Computed values

At the HISS level, an oxygen divacancy (v_O–v_O) in alpha-aluminum oxide (space group R3̄c) (total magnetization (μB): 0 for q = +2, 1 for q = +1) shows a mass-weighted displacement ΔQ between the charge states (+2/+1) of 1.47 amu^½ Å and a largest displacement of an atom between the charge states (+2/+1) of 0.13 Å.

According to HSE, O at an interstitial site near the interface between (112̄0)-oriented 4H-SiC and its SiO₂ overlayer (depth of 0.8 Å in amorphous SiO₂ from interface 1, 2 Si neighbor(s) in charge state +1, 2 Si neighbor(s) in charge state -2) (remark: one site in one model; the defect moves or rebonds away from this site; a charge may be bound only by the small cell; this method missed its lab check) has a transition level above valence band of 4H-SiC (+1/0) of 0.15 eV, a transition level below conduction band of 4H-SiC (+1/0) of 2.98 eV, a transition level above valence band of amorphous SiO2 (+1/0) of 2.46 eV and a transition level below conduction band of amorphous SiO2 (+1/0) of 5.01 eV.

According to HSE, an As vacancy near the interface of Al2O3 on As-terminated GaAs(001) (6.5 Å into the GaAs from interface 1, the upper As-terminated (001) face of GaAs against Al2O3, at a site bonded to 4 Ga) (remark: one site in one model; the defect moves or rebonds away from this site; this method missed its lab check) has an isotropic Ga-69 hyperfine coupling of the atom with the most spin (charge state -2) of -142.8 MHz.

According to PBE0-D3(BJ)/SMD//B3LYP-D4, the cleavage of the W–O bond by HF in water for the WO₂(OH)-OWO₂OH cluster model of WO₃ (6 additional explicit H₂O, etchant at 1 mol L⁻¹, path starting with binding of the new group at the metal center) (remark: this method missed its lab check; includes the metal's uptake of water; the metal may hold too few waters; forms with a further bridge, which can be much lower, were left out) has a Gibbs energy of the product complex relative to the separated reactants (25 °C) of -34.7 kJ/mol.

According to r²SCAN with a full core hole, an O atom (of a hydroxyl; neighbours Zn at 2.05 Å (which has 4 O), Ga at 2.08 Å (5 O), Zn at 2.15 Å (4 O); H at 0.978 Å; 0.98 Å from the defect) at interstitial H (charge +1; as a hydroxyl; nearest metals Zn at 2.4 Å, Ga at 2.4 Å, Zn at 2.4 Å, Ga at 2.6 Å and Zn at 3.0 Å) in gallium zinc oxide (amorphous, 1 Ga per 1 Zn) (remark: such values missed their lab check; a learned potential made the glass) has a shift of the onset of the O K-edge absorption (relative to the same atom without the defect) of 1.65 eV and a shift of the centroid of the O K-edge absorption (relative to the same atom without the defect) of 0.51 eV.

At the HSE06 on r²SCAN+rVV10 geometries level, a perovskite cell of 8 CaTiO₃ units with 1 of its calcium atoms replaced by lead (zero stress, Pm) (remark: not checked against measurements) shows a calculated band gap of 3.08 eV.

At the r²SCAN ΔSCF on HSE06 geometries level, a Si atom (bonded to 3 O at 1.63 to 1.66 Å and 1 Si at 2.47 Å; 1.4 Å from the defect's centre; 1.3 Å into the amorphous Si2N2O from the interface) at an O vacancy (charge 0; 0.1 Å into the Si from the interface) in a stack of Si(001)–Si₂N₂O interface (remark: atoms' shifts narrowly missed their lab check; one small model of the interface; the frozen core made Si's shifts 12% too large in test molecules; includes this model's interface dipole) shows a core-level Si 2p binding-energy shift (relative to the mean line inside the Si without the defect) of 3.01 eV.

At the BEEF-vdW on rescaled rev-vdW-DF2 geometries level, Zr in place of one Ni atom in the top plane of the ferromagnetic Ni(111) surface (remark: the same calculation in rev-vdW-DF2 missed its lab check on pure metals) shows a substitution energy (Zr taken from solid Zr, Ni returned to ferromagnetic solid Ni) of -1.38 eV and a segregation energy (from the like site 4.0 Å deep, negative if this site is favored) of -0.51 eV.

At the r²SCAN level, yttrium and tungsten co-doped o-HfO₂ (Pbcn), dopant contents 6.25% Y and 3.12% W of cation sites (relaxed lattice parameters and positions (zero stress), one Hf₂₉Y₂WO₆₄ SQS, no configurational averaging) (remark: not checked against measurements) shows a shortest edge of the pseudocubic cell of 4.923 Å, a middle edge of the pseudocubic cell of 5.234 Å and a longest edge of the pseudocubic cell of 5.753 Å.

At the r²SCAN ΔSCF on r²SCAN+rVV10 geometries level, a C atom (in C5H2F6O2; bonded to 3 F and C; one of 2 alike) of reacted hexafluoroacetylacetone (enol) (inserted into a surface Ge-Si bond) on Si₀.₅Ge₀.₅(100) with every Si–Ge dimer saturated by OH (on Si) and H (on Ge), adjacent dimers in a row oppositely oriented (adsorbate coverage of 0.82 per nm²) (remark: its lab check passed, but had no case like this; one random arrangement of the alloy; other products may be lower; less sure, as electrons probably drifted into a level that the hole pulls down) shows a core-level C 1s binding energy (from the vacuum level of the adsorbate-free surface, calibrated to one measured line) of 296.65 eV.

According to RPBE, Ni at the (11-21)[1-100] symmetric tilt grain boundary in hcp Ru (1.19 solute atoms per nm²) (remark: the same calculation in r2SCAN missed its lab check) has a segregation energy from its most stable site in bulk Ru (negative if bound) (most stable site) of -0.37 eV.

According to r²SCAN, an O atom (bonded to 3 Ga; 2.24 Å from the defect) at an O vacancy (charge +2; the missing O was bonded to 3 Ga; nearest metals Ga at 1.7 Å, Ga at 2.1 Å, Ga at 2.8 Å, Ga at 3.1 Å and Ga at 3.6 Å) in amorphous Ga2O3 (remark: such values missed their lab check; a learned potential made the glass; includes a lasting rearrangement of the glass; the sign means little, as η is near 1) has a quadrupole coupling C_Q of ¹⁷O of 3.69 MHz and a field-gradient asymmetry η of 0.99.

According to r²SCAN, GaN (gallium nitride) (space group F4̄3m) (stretched along [100], otherwise unconstrained) has a distance between the Ga-N neighbours that the load stretches most (at 27.5% tensile strain) of 2.083 Å, a distance between the Ga-N neighbours that the load stretches most (at 30% tensile strain) of 2.101 Å and a distance between the Ga-N neighbours that the load stretches most (at 32.5% tensile strain) of 2.120 Å.

At the GGA-PBEsol level, wurtzite Zn₀.₆₇Mg₀.₃₃O:Si with 2.08% cation-site substitution and 2.08% of cation sites vacant for charge compensation (0 GPa, one Zn₃₀Mg₁₆SiO₄₈ quasirandom supercell, lowest of the unconstrained ferroelectric switching paths found, 48 formula units) (remark: not checked against measurements) shows a switching barrier of 44.5 meV per formula unit.

According to LAK on r²SCAN geometries, a Ga atom (bonded to 4 O; 2.89 Å from the defect) at an O vacancy holding one H (charge +1; as H on metal; the missing O was bonded to 2 Ga and 1 Zn; nearest metals Ga at 1.7 Å, Ga at 2.2 Å, Zn at 2.7 Å, Ga at 2.9 Å and Ga at 3.5 Å) in amorphous mixed oxide of indium, gallium and zinc in the atomic proportions 1:4:1 (remark: such values missed their lab check; a learned potential made the glass) has a quadrupole coupling C_Q of ⁷¹Ga of -17.2 MHz.

According to HSE, N substituting for O near the SiO₂/Al₀.₂₅Ga₀.₇₅N interfaces on both polar faces (5.6 Å inside a-SiO₂, from interface 1, the metal face (0001) of Al₀.₂₅Ga₀.₇₅N against SiO₂, at a 2-fold Si-coordinated site) (remark: one site in one model; this method missed its lab check) has a vertical level above valence band of Al0.25Ga0.75N (charge 0 to -1) of 3.87 eV, a relaxation energy after the vertical transition (charge 0 to -1) of 1.33 eV, a vertical level above valence band of Al0.25Ga0.75N (charge -1 to 0) of 1.27 eV, a relaxation energy after the vertical transition (charge -1 to 0) of 1.27 eV and a mass-weighted displacement ΔQ between the charge states (0/-1) of 2.0 amu^½ Å.

According to RPBE//rev-vdW-DF2, Al(N(CH3)2)3 adsorbed on Al-terminated RuAl(100) precovered with 6.2 CO per nm² (slab cell with a surface area of 1.61 nm²) (remark: the same calculation in rev-vdW-DF2 missed its lab check on clean surfaces; an adsorbed state may be short-lived; it binds differently on the clean surface) has a change in adsorption energy from the clean surface (positive if weaker) of 2.07 eV.

At the r²SCAN+rVV10 level, lattice diffusion of Cl in Cu (remark: the same calculation in r2SCAN missed its lab check) shows a migration barrier of the pair of substitutional Cl and a vacancy on Cu sites of 1.18 eV.

According to HSE, Mg on In's site next to Mg on In's site in bixbyite In2O3 (space group Ia-3) (charge -1, spin 1/2, on the In site with 6 O at a mean 2.18 Å and the In site with 6 O at a mean 2.19 Å, about C1 symmetry, nucleus: Mg with 6 O at 2.12 to 2.26 Å, part of the defect, 2.26 Å from the atom with the most spin) (remark: this charge is never the stable one; the isotropic part lacks core polarization) has an isotropic ²⁵Mg hyperfine coupling a of 1.74 MHz and an axial ²⁵Mg hyperfine coupling b (A∥ = a + 2b) of -0.21 MHz.

At the HSE06 on r²SCAN geometries level, a Ga atom (neighbours O at 1.86, 1.92, 1.92, 1.94 and 2.03 Å; nearest metal Ga at 2.83 Å; 7.41 Å from the defect) at an O vacancy (charge +1; the missing O was bonded to 4 Ga; nearest metals Ga at 1.8 Å, Ga at 2.0 Å, Ga at 2.2 Å, Ga at 2.4 Å and Ga at 3.0 Å) in gallium zinc oxide (amorphous, 5 Ga per 1 Zn) (remark: a learned potential made the glass; this form is never the stable one in HSE06) shows a net s spin on the atom (in its PAW sphere) of 0.003 electrons, a net p spin on the atom (in its PAW sphere) of 0.002 electrons and a net d spin on the atom (in its PAW sphere) of 0.001 electrons.

At the rev-vdW-DF2//r²SCAN+rVV10 level, the reaction H* + H* → H2(g) (recombinative desorption) at two bonded surface atoms (Al-H and As-H) on otherwise adsorbate-free GaAs(110) surface (in-plane supercell area 1.35 nm²) (remark: r2SCAN+rVV10 missed its lab check on barriers; a higher saddle may lie on the way) shows an activation barrier of 1.15 eV and a reverse barrier (from the adsorbed products) of 1.04 eV.

According to HSE06 + one-dimensional multiphonon theory, a missing O atom (v_O) in hexagonal germania (total magnetization (μB): 0 for q = +2, 1 for q = +1) (remark: one charge is never the lowest (negative U); one vibration describes it poorly; from an extrapolated curve; other routes probably dominate; such values missed their lab check badly, and real capture can be far faster) has a direct multiphonon capture cross-section at 300 K (electron capture at charge +2) of 2e-18 cm², a direct multiphonon capture cross-section at 150 K (electron capture at charge +2) of 4.9e-24 cm², a direct multiphonon capture cross-section at 450 K (electron capture at charge +2) of 1.6e-16 cm², a direct multiphonon capture coefficient at 300 K (electron capture at charge +2) of 3.6e-11 cm³/s and an activation energy of the capture cross-section near 300 K (electron capture at charge +2) of 0.34 eV.

At the DFT-LDA level, wurtzite ZnS with Cd on 50% of the cation sites (stress-free, one quasi-random Zn24Cd24S48 cell) (remark: not checked against measurements) shows a static permittivity perpendicular to c (at fixed strain) of 9.04, a static permittivity along c (at fixed strain) of 9.57, an optical permittivity perpendicular to c of 6.27 and an optical permittivity along c of 6.39.

According to LAK on r²SCAN geometries, a Ga atom (bonded to 4 O; 3.38 Å from the defect) at interstitial H (charge +1; as a hydroxyl; nearest metals Zn at 2.4 Å, Ga at 2.4 Å, In at 2.6 Å, In at 2.6 Å and In at 2.7 Å) in amorphous In-Ga-Zn oxide (In:Ga:Zn = 1:2:1) (remark: such values missed their lab check; a learned potential made the glass) has a quadrupole coupling C_Q of ⁷¹Ga of 17.0 MHz.

According to r²SCAN with semicore states, a Zn atom (bonded to 4 O at 1.90 to 2.07 Å) in amorphous In-Ga-Zn oxide (In:Ga:Zn = 1:3:6) (defect-free, quenched sample 8) (remark: such values missed their lab check; a learned potential made the glass) has a quadrupole coupling C_Q of ⁶⁷Zn of -26.6 MHz.

At the r²SCAN level, wurtzite GaN with Ca on 4.17% of the cation sites and Sn on 4.17% of the cation sites (stress-free, one quasi-random Ga44Ca2Sn2N48 cell) (remark: not checked against measurements) shows an electromechanical coupling kt² of 1.9 %.

According to r²SCAN-D4/SMD//B3LYP-D4, the aqueous reaction CH3C(O)OOH + Si(OH)3(SiH2F) → CH3COOH + Si(OH)3(OSiH2F) (undissociated molecules at 1 mol/L in pure water, no explicit solvent) (remark: checked against only a few measurements) has a Gibbs energy of reaction at 25 °C of -567.3 kJ/mol.

At the r²SCAN with semicore states level, an O atom (bonded to 3 Ga at 1.81 to 1.90 Å) in indium gallium oxide (amorphous, 1 In per 5 Ga) (defect-free, melt-quenched sample 5) (remark: such values missed their lab check; a learned potential made the glass) shows a quadrupole coupling C_Q of ¹⁷O of 5.87 MHz.

At the r²SCAN-D4/SMD//B3LYP-D4 level, the reaction in water of the OH⁻ anion with the silicon nitride model compound SiF₃-N(SiH₃)₂ to break the Si–N bond (with 2 extra explicit water molecules and 1 M etchant, via an associative route) (remark: this method missed its lab check; the change with temperature is unreliable; ωB97M-V's Si-N barriers are far below those from measured etch rates) shows a log10 of the Eyring rate per bond in s⁻¹ (80 °C, 1 mol/L of etchant) of 2.7.

According to B3LYP-D4/C-PCM, the intermediate in the aqueous cleavage of the Si-O bond of Si(OSiH3)(OH)2-OSiH3 (a cluster model of SiO2) by F⁻ (2 further explicit waters, etchant at 1 mol/L, associative path; at this point: adduct) has a Si-O distance (bond to the leaving group) of 1.746 Å, a Si-F distance (new bond) of 1.768 Å and an angle between the new bond and the bond to the leaving group of 179 degrees.

At the r²SCAN+rVV10 level, an unsupported 6-cation-layer (100) slab cleaved from ferroelectric o-Hf₀.₅Zr₀.₅O₂ (Pca21) (polar axis c, Hf and Zr in alternating planes, 1×2 cell, bare, doped with 2 Y for Hf and 1 O vacancy per 51 Å² cell, dopants in the outermost cation layer at the face with the lower vacuum level before doping) (remark: not checked against measurements; the doped film is only metastable) shows a mean change on doping in the bond vectors of cation layer 1 (counted from the face with the higher vacuum level before doping) of 0.01 Å, a mean change on doping in the bond vectors of cation layer 2 (counted from the face with the higher vacuum level before doping) of 0.02 Å, a mean change on doping in the bond vectors of cation layer 3 (counted from the face with the higher vacuum level before doping) of 0.04 Å, a mean change on doping in the bond vectors of cation layer 4 (counted from the face with the higher vacuum level before doping) of 0.14 Å, a mean change on doping in the bond vectors of cation layer 5 (counted from the face with the higher vacuum level before doping) of 0.40 Å and a mean change on doping in the bond vectors of cation layer 6 (counted from the face with the higher vacuum level before doping) of 0.80 Å.

At the LAK on r²SCAN geometries level, an In atom (bonded to 4 O; to 5 O without the defect; 2.24 Å from the defect) at an O vacancy (charge 0; the missing O was bonded to 2 In and 1 Ga; nearest metals In at 1.6 Å, Ga at 1.7 Å, In at 2.2 Å, In at 3.1 Å and Zn at 3.5 Å) in amorphous mixed oxide of indium, gallium and zinc in the atomic proportions 3:1:1 (remark: such values missed their lab check, which had only other elements; a learned potential made the glass) shows a quadrupole coupling C_Q of ¹¹⁵In of 277 MHz.